Calculated properties

According to ωB97M-V//ωB97X-D3(BJ), the gas-phase dissociation Rh(acac)(cod)⁺ → Rh(cod) + acac⁺ (rearranged) (acac: acetylacetonato, cod: 1,5-cyclooctadiene) (remark: not checked against measurements) has a ΔE_diss(0 K) of 5.74 eV.
At the LAK ΔSCF on r²SCAN geometries level, an O atom (neighbours Ga at 1.87 Å (which has 4 O), In at 2.20 Å (5 O), In at 2.26 Å (3 O), In at 2.43 Å (6 O); 3.08 Å from the defect) at an O vacancy (charge 0; the missing O was bonded to 2 In and 1 Zn; nearest metals In at 1.3 Å, In at 2.2 Å, Zn at 2.8 Å, Ga at 3.2 Å and In at 3.5 Å) in amorphous InGaZnO_x (In/Ga/Zn molar ratio 3/1/1) (remark: not checked against measurements; a learned potential made the glass; includes a lasting rearrangement of the glass) shows an O 1s XPS binding energy shift vs. the mean over O atoms in the defect-free film of 0.56 eV.
According to optB88-vdW//rev-vdW-DF2, the reaction Al(hfac)(CH3)* → Al(hfac)* + CH3* on Rh(111) (hfac: hexafluoroacetylacetonate) (remark: the same calculation in rev-vdW-DF2 missed its lab check) has an ETS − EIS, with the adsorbed reactant as initial state of 0.72 eV.
According to optB88-vdW//rev-vdW-DF2, the CH2NH2* → CH2* + NH2* reaction on silicon-terminated MnP-type RhSi(011) (axes b < a < c) (remark: the same calculation in rev-vdW-DF2 missed its lab check) has an ETS − EIS, with the adsorbed reactant as initial state of 0.83 eV.
At the DFT-r2SCAN level, a vacant oxygen site in ordered Hf0.5Zr0.5O2 (Pc) (polar orthorhombic phase, Hf and Zr in alternate (001) planes, charge 0, on the O site with 2 Hf at 2.12 to 2.24 Å and 2 Zr at 2.15 to 2.26 Å, atom: O with 2 Hf at 2.10 to 2.17 Å and 2 Zr at 2.17 to 2.33 Å, 2.4 Å from the defect) (remark: the vacancy's electrons may be shared out unevenly) shows a ground-state Bader charge of O of -1.36 e and a shift in the QTAIM atomic charge of O from its value in the defect-free crystal of -0.02 e.
At the r²SCAN with semicore states level, a Zn atom (bonded to 5 O at 1.93 to 2.41 Å) in amorphous ternary oxide containing indium and zinc in a mole ratio of 1 to 1 (quenched, defect-free, sample ID 1) (remark: such values missed their lab check; a learned potential made the glass) shows a ⁶⁷Zn NMR quadrupolar coupling parameter C_Q of 21.3 MHz.
According to r²SCAN+rVV10, F-substituted anatase TiO2(101), with 5.2 O/nm² of the initially bare surface replaced by 2 F per O (1.16 nm² supercell) (remark: from a provisional projection) has an arithmetic mean of the F-Ti ICOHP over added F atoms bonded to 2 Ti of -3.29 eV and a mean ICOBI per F–Ti bond, added F with 2 Ti neighbors of 0.40.
At the PBEsol + non-self-consistent spin-orbit coupling on rescaled r²SCAN geometries level, a freestanding 0.84-nm-diameter nanowire oriented along the [2-1-10] direction of NbSi2 (P6_222) (18-atom Nb6Si12 repeat unit, axial transport at 300 K) (remark: not checked against measurements; partly reconstructed from the ideal cut) shows a ballistic conductance Gb of 3.38 G₀, a ballistic electrical conductance divided by cross-section area of 0.481 ×10¹⁵ S/m², a ballistic conductance per unit area relative to bulk of 1.33 and a σ/σ_bulk (same constant τ) of 1.39.
According to transition-state theory on r²SCAN+rVV10, the reaction Si-C + NH3 → Si-NH2 + H-C of one molecule with one Si-C bond in amorphous hydrogenated silicon carbonitride (a-SiCN:H) containing 39 at.% hydrogen (Si36N22C28H54 model) (for a single 1.89 Å bond selected for a low-lying final state, target Si attached to 1 H, 1 N and 2 C, leaving C to 1 H and 3 Si at 90°, 110° and 146° to the bond) (remark: not checked against measurements; the glass is a bond-switching model; rough, as the saddle's unstable mode wasn't resolved; no tunnelling or back reaction) has a base-10 logarithm of the ZPE-inclusive rate prefactor in s⁻¹ at 900 °C of 9.8.
At the r²SCAN-D4//PBE0-D3(BJ) level, the gas-phase reaction B(CH2SiMe3)Cl2 → BCl2 + CH2SiMe3 (remark: not checked against measurements) shows a bond-breaking enthalpy at 298 K of 420.0 kJ mol⁻¹.
At the r²SCAN-D4/SMD//B3LYP-D4 with no outer waters level, [Mo(H2O)6]³⁺(aq) + Cl⁻(aq) ⇌ [MoCl(H2O)5]²⁺(aq) + H2O (remark: the same calculation in ωB97M-V/SMD missed its lab check; the method's mean absolute error on like measurements is 8.8 log units) shows a log stability constant (log₁₀ K) at 25 °C of 12.9.
At the DFT-r2SCAN level, wurtzite GaN alloyed with Mg and Sn at 25% and 25% of the cation sites, respectively (zero stress, one Ga24Mg12Sn12N48 special quasirandom structure (SQS)) (remark: not checked against measurements) shows a longitudinal acoustic velocity along c (open circuit) of 7.28 km/s.